DFT results

compound, method, remark, result
TaSi₂(0001) deposited on Cu₂SnTe₃(101), r2SCAN+rVV10, -, work of separation 1.92 J/m²; shortest distance across 2.25 Å; contact potential -0.06 eV
LaSn₃(111) deposited on Bi₂Te₃(0001), r2SCAN+rVV10, this method failed a lab check: work of separation, work of separation 0.50 J/m²
Ru₅Si₃(010) deposited on YOF(0001), r2SCAN+rVV10, this method failed a lab check: work of separation, work of separation 0.59 J/m²
Au(001) deposited on rock salt-structured NbN(001), r2SCAN+rVV10, -, work of separation 2.11 J/m²; work of adhesion (at most twice the metal's surface energy) 2.11 J/m²; contact angle 59 degrees; spacing 1.95 Å